Calculated properties

## WMoTe2S2 (P-6m2, #187)
r2SCAN+rVV10 results
average phonon frequency ⟨ω⟩: 214 1/cm
θD (from mean phonon frequency): 411 K
widest phononic band gap: 54 1/cm
ZPE: 39.8 meV per atom
specific heat cv at 298 K: 0.225 J/g·K

## MgSnN2 (Pna21)
r2SCAN results
remark: without LO-TO splitting
highest-frequency Γ mode without LO–TO splitting: 671 1/cm